- Ti4Fe2As3 [Amm2]: r2SCAN stiffness matrix element C11 230 GPa, stiffness matrix element C12 105 GPa, stiffness matrix element C13 95.7 GPa, stiffness matrix element C22 230 GPa, stiffness matrix element C23 102 GPa, stiffness matrix element C33 275 GPa